Calculated properties

NaMg2InSe4 (I-42m), (100) slab, thickness t = 12.5 Å
functional: PBEsol+D3
remark: doubtful: it includes the strain energy of another functional's geometry
surface energy: 0.8 J/m^2

TiTa2Mo6 (P-31m), (10-10) slab, thickness t = 13.3 Å
functional: r2SCAN
surface energy: 2.9 J/m^2

VPt8 (I4/mmm), (110) slab, thickness t = 17.6 Å
functional: HSE06
remark: doubtful: it includes the strain energy of another functional's geometry
surface energy: 1.9 J/m^2

Sc3RhAl3Sn2 (P-62m), (10-10) slab, thickness t = 18.0 Å
functional: PBEsol
surface energy: 1.2 J/m^2